DFT results

Crystal; Case; Method; Remark; Energy relative to the AcB CbA stacking [meV per unit cell]
bilayer of ZrSSe (S-Zr-Se from the bottom) on ZrSSe (Se-Zr-S from the bottom) midway between AcB CbA and AcB AcB stacking; site letters run upward through the stack, cations lowercase and anions uppercase; HSE06-D3(BJ) on r2SCAN+rVV10 geometries; "not checked against measurements; sensitive to the layer spacing, which this method didn't relax"; 4.12